We ran r²SCAN on Ba3BiSn2O9 [P-3m1] (remark: metallic, and in good metals electrons carry most of the heat) and found that its ratio of bulk to shear moduli (K/G) is 1.64, its speed of longitudinal sound waves is 5.91 km/s, its shear wave velocity is 3.43 km/s, its Debye velocity is 3.80 km/s, its T_D is 459 K and its minimum lattice thermal conductivity is 1.2 W/(m·K).
We ran r2SCAN+U on SrCaFeO4 [I4mm] (remark: metallic, and in good metals electrons carry most of the heat) and found that its ratio of bulk to shear moduli (K/G) is 1.82, its speed of longitudinal sound waves is 7.04 km/s, its shear wave velocity is 3.96 km/s, its Debye velocity is 4.41 km/s, its T_D is 565 K and its minimum lattice thermal conductivity is 1.5 W/(m·K).
When Y2Ag2In3 [C2/m] is calculated with r²SCAN (remark: metallic, and in good metals electrons carry most of the heat), the ratio of bulk to shear moduli (K/G) is 2.11, the speed of longitudinal sound waves is 4.04 km/s, the shear wave velocity is 2.18 km/s, the Debye velocity is 2.43 km/s, the T_D is 253 K and the minimum lattice thermal conductivity is 0.57 W/(m·K).
We ran r²SCAN on Fe2RhPt2 [C2/m] (remark: metallic, and in good metals electrons carry most of the heat) and found that its ratio of bulk to shear moduli (K/G) is 3.09, its speed of longitudinal sound waves is 4.72 km/s, its shear wave velocity is 2.24 km/s, its Debye velocity is 2.52 km/s, its T_D is 311 K and its minimum lattice thermal conductivity is 0.88 W/(m·K).
When K2Mg2TeO6 [C2/m] is calculated with r²SCAN, the ratio of bulk to shear moduli (K/G) is 1.74, the speed of longitudinal sound waves is 6.14 km/s, the shear wave velocity is 3.50 km/s, the Debye velocity is 3.89 km/s, the T_D is 483 K and the minimum lattice thermal conductivity is 1.3 W/(m·K).
We ran r2SCAN+U on MnRuO4 [I4_1md] and found that its ratio of bulk to shear moduli (K/G) is 1.92, its speed of longitudinal sound waves is 7.51 km/s, its shear wave velocity is 4.16 km/s, its Debye velocity is 4.64 km/s, its T_D is 639 K and its minimum lattice thermal conductivity is 1.9 W/(m·K).
We ran r2SCAN+rVV10 on La3Au2As4 [C2/m] (remark: metallic, and in good metals electrons carry most of the heat) and found that its ratio of bulk to shear moduli (K/G) is 2.57, its speed of longitudinal sound waves is 3.55 km/s, its shear wave velocity is 1.80 km/s, its Debye velocity is 2.01 km/s, its T_D is 206 K and its minimum lattice thermal conductivity is 0.47 W/(m·K).
When La3Pd6Cu2 [Im-3m] is calculated with r²SCAN (remark: metallic, and in good metals electrons carry most of the heat), the ratio of bulk to shear moduli (K/G) is 2.71, the speed of longitudinal sound waves is 3.90 km/s, the shear wave velocity is 1.94 km/s, the Debye velocity is 2.18 km/s, the T_D is 239 K and the minimum lattice thermal conductivity is 0.59 W/(m·K).
When ScCoRu2C [P4/mmm] is calculated with r²SCAN (remark: metallic, and in good metals electrons carry most of the heat), the ratio of bulk to shear moduli (K/G) is 1.77, the speed of longitudinal sound waves is 6.84 km/s, the shear wave velocity is 3.88 km/s, the Debye velocity is 4.31 km/s, the T_D is 551 K and the minimum lattice thermal conductivity is 1.5 W/(m·K).
We ran r2SCAN+rVV10 on KEuPS4 [Pnma] and found that its ratio of bulk to shear moduli (K/G) is 3.07, its speed of longitudinal sound waves is 3.20 km/s, its shear wave velocity is 1.53 km/s, its Debye velocity is 1.72 km/s, its T_D is 175 K and its minimum lattice thermal conductivity is 0.41 W/(m·K).
When Na4SnO4 [P-1] is calculated with r²SCAN, the ratio of bulk to shear moduli (K/G) is 2.02, the speed of longitudinal sound waves is 5.11 km/s, the shear wave velocity is 2.79 km/s, the Debye velocity is 3.11 km/s, the T_D is 377 K and the minimum lattice thermal conductivity is 0.99 W/(m·K).
When Hf2AlGe [P2_1/m] is calculated with r²SCAN (remark: metallic, and in good metals electrons carry most of the heat), the ratio of bulk to shear moduli (K/G) is 1.84, the speed of longitudinal sound waves is 4.74 km/s, the shear wave velocity is 2.66 km/s, the Debye velocity is 2.96 km/s, the T_D is 333 K and the minimum lattice thermal conductivity is 0.80 W/(m·K).
When FeCo3Ga2 [P-3m1] is calculated with r²SCAN (remark: metallic, and in good metals electrons carry most of the heat), the ratio of bulk to shear moduli (K/G) is 1.84, the speed of longitudinal sound waves is 6.04 km/s, the shear wave velocity is 3.39 km/s, the Debye velocity is 3.77 km/s, the T_D is 497 K and the minimum lattice thermal conductivity is 1.4 W/(m·K).
We ran r²SCAN on Y3Mg3Rh2Ag [P-62m] (remark: metallic, and in good metals electrons carry most of the heat) and found that its ratio of bulk to shear moduli (K/G) is 2.92, its speed of longitudinal sound waves is 4.47 km/s, its shear wave velocity is 2.17 km/s, its Debye velocity is 2.44 km/s, its T_D is 261 K and its minimum lattice thermal conductivity is 0.64 W/(m·K).
When Ba4CaCu2O6(CO3) [Amm2] is calculated with r²SCAN (remark: Its Cu is formally divalent, but has no moment here. Opposed spins weren't tried, and may lie lower and have a far wider gap, so this state and its values may be false), the ratio of bulk to shear moduli (K/G) is 2.30, the speed of longitudinal sound waves is 4.92 km/s, the shear wave velocity is 2.58 km/s, the Debye velocity is 2.89 km/s, the T_D is 341 K and the minimum lattice thermal conductivity is 0.88 W/(m·K).
We ran r2SCAN+rVV10 on SrAuBi [P6_3mc] and found that its ratio of bulk to shear moduli (K/G) is 1.81, its speed of longitudinal sound waves is 2.93 km/s, its shear wave velocity is 1.66 km/s, its Debye velocity is 1.84 km/s, its T_D is 178 K and its minimum lattice thermal conductivity is 0.37 W/(m·K).
We ran r²SCAN on Co2AlGe [Fm-3m] (remark: metallic, and in good metals electrons carry most of the heat) and found that its ratio of bulk to shear moduli (K/G) is 2.05, its speed of longitudinal sound waves is 6.43 km/s, its shear wave velocity is 3.49 km/s, its Debye velocity is 3.90 km/s, its T_D is 514 K and its minimum lattice thermal conductivity is 1.5 W/(m·K).
We ran r²SCAN on Gd2RuO6 [C2/c] and found that its ratio of bulk to shear moduli (K/G) is 2.46, its speed of longitudinal sound waves is 5.19 km/s, its shear wave velocity is 2.66 km/s, its Debye velocity is 2.98 km/s, its T_D is 377 K and its minimum lattice thermal conductivity is 1.1 W/(m·K).
When CoFeRhS4 [P4_122] is calculated with r²SCAN, the ratio of bulk to shear moduli (K/G) is 1.97, the speed of longitudinal sound waves is 5.47 km/s, the shear wave velocity is 3.01 km/s, the Debye velocity is 3.36 km/s, the T_D is 389 K and the minimum lattice thermal conductivity is 0.97 W/(m·K).
When Ti2Rh3Cu [P-3m1] is calculated with r²SCAN (remark: metallic, and in good metals electrons carry most of the heat), the ratio of bulk to shear moduli (K/G) is 3.08, the speed of longitudinal sound waves is 5.74 km/s, the shear wave velocity is 2.73 km/s, the Debye velocity is 3.07 km/s, the T_D is 380 K and the minimum lattice thermal conductivity is 1.1 W/(m·K).
We ran r²SCAN on Sc3Ni2Ru [P4/mmm] (remark: metallic, and in good metals electrons carry most of the heat) and found that its ratio of bulk to shear moduli (K/G) is 2.28, its speed of longitudinal sound waves is 5.69 km/s, its shear wave velocity is 2.99 km/s, its Debye velocity is 3.35 km/s, its T_D is 397 K and its minimum lattice thermal conductivity is 1.0 W/(m·K).
We ran r²SCAN on Hf3Pt12Zn [P4/mmm] (remark: metallic, and in good metals electrons carry most of the heat) and found that its ratio of bulk to shear moduli (K/G) is 2.41, its speed of longitudinal sound waves is 4.43 km/s, its shear wave velocity is 2.29 km/s, its Debye velocity is 2.56 km/s, its T_D is 304 K and its minimum lattice thermal conductivity is 0.80 W/(m·K).
When Hf3MnRh2 [P4/mmm] is calculated with r²SCAN (remark: metallic, and in good metals electrons carry most of the heat), the ratio of bulk to shear moduli (K/G) is 2.65, the speed of longitudinal sound waves is 4.59 km/s, the shear wave velocity is 2.30 km/s, the Debye velocity is 2.58 km/s, the T_D is 301 K and the minimum lattice thermal conductivity is 0.79 W/(m·K).
We ran r2SCAN+rVV10 on C11H18N2O2 [P-1] and found that its ratio of bulk to shear moduli (K/G) is 1.81, its speed of longitudinal sound waves is 3.96 km/s, its shear wave velocity is 2.23 km/s, its Debye velocity is 2.48 km/s, its T_D is 371 K and its minimum lattice thermal conductivity is 1.2 W/(m·K).